{"compound": "bare copper(111)", "system": "reaction C2H3O2* → CH3* + CO2 at a full inhibitor layer of acetic acid (bound by AcOH → C2H3O2* + ½ H2; 6.7 per nm²), 1.48 nm² cell", "method": "r2SCAN+rVV10", "remark": "this method missed its lab check on layers' densities and losses", "E_rxn, separated final state [eV]": 1.13}
{"compound": "the reaction CH3* → CH2* + H* on Ni/Si-terminated NiSi(010) (axes b < a < c)", "method": "RPBE//rev-vdW-DF2", "remark": "not checked against measurements", "surface reaction energy ΔE, each adsorbate in its own cell [eV]": 0.09}
{"compound": "hydroxylated monoclinic ZrO2(-111), with 4.5 bridging OH per nm²", "system": "reaction MoCl5 → MoCl4* + Cl* at a full inhibitor layer of butanethiol (bound by BuSH + OH* → C4H9S* + H2O; 3.0 per nm²), less one molecule per cell,, 1.33 nm² cell", "method": "HSE06-D3(BJ)//r2SCAN+rVV10", "remark": "not checked against measurements", "ΔEr for forming the adsorbed products from the non-interacting reactants [eV]": -2.55}
{"compound": "reaction NH3* + Cl* → NH2* + HCl* on Mo(110) precovered with 5.3 Cl per nm²", "system": "1.12 nm² cell", "method": "RPBE//rev-vdW-DF2", "remark": "not checked against measurements; the layer rearranges into a higher form than its reference, and a lower one may exist; an adsorbed state may be short-lived", "surface reaction energy ΔE, each adsorbate in its own cell [eV]": 1.25}
{"compound": "CH2C(O)CHC(CH2)O(ads) → CH2C(O)CHCO(ads) + CH2(ads) on Ni(111)", "method": "r2SCAN+rVV10//rev-vdW-DF2", "remark": "not checked against measurements", "surface reaction energy ΔE, each adsorbate in its own cell [eV]": 0.48}
{"compound": "CH4(ads) → CH3(ads) + H(ads) on the W(110) surface", "method": "r2SCAN+rVV10//rev-vdW-DF2", "remark": "not checked against measurements", "surface reaction energy ΔE, each adsorbate in its own cell [eV]": -1.15}
{"compound": "reaction CH* → C* + H* on Si-terminated MnP-type RhSi(011) (axes b < a < c)", "method": "r2SCAN+rVV10//rev-vdW-DF2", "remark": "not checked against measurements", "surface reaction energy ΔE, each adsorbate in its own cell [eV]": 0.66}
{"compound": "reaction Ti(N(CH3)2)2(Cp)* → Ti(N(CH3)2)2* + (Cp)* on Si-terminated C54-TiSi2(111)", "method": "optB88-vdW//rev-vdW-DF2", "remark": "this method puts whole depositions too far uphill; the surface itself rearranges", "surface reaction energy ΔE, each adsorbate in its own cell [eV]": 0.39}
{"compound": "H2O2(ads) → OOH(ads) + H(ads) on the Ir(111) surface", "method": "rev-vdW-DF2", "remark": "not checked against measurements", "surface reaction energy ΔE, each adsorbate in its own cell [eV]": -0.04}
{"compound": "splitting of surface-bound SiH3Cl into surface-bound SiH3 and one chlorine adatom on the molybdenum/silicon-terminated (110) face of tetragonal MoSi2", "method": "RPBE//rev-vdW-DF2", "remark": "not checked against measurements", "surface reaction energy ΔE, each adsorbate in its own cell [eV]": -0.18}
{"compound": "bare ruthenium(0001)", "system": "reaction BuPO3H2 → C4H10O3P* + H* (by C-H scission; BuPO3H2 = butylphosphonic acid), 1.01 nm² cell", "method": "optB88-vdW//r2SCAN+rVV10", "remark": "not checked against measurements", "energy of the adsorbed products relative to the separated reactants, with surface annealing [eV]": -1.71}
{"compound": "reaction Ti(HN(CH3)2)Cp(NH)* → TiCp(NH)* + HN(CH3)2* on N/Ti-terminated TiN(100)", "method": "optB88-vdW//rev-vdW-DF2", "remark": "this method puts whole depositions too far uphill", "surface reaction energy ΔE, each adsorbate in its own cell [eV]": -0.14}